AgYSTe [#25] | PBEsol (remark: doubtful: the gap is so narrow that the bands may be inverted) | directionally averaged hole effective mass (harmonic mean) 0.720 m0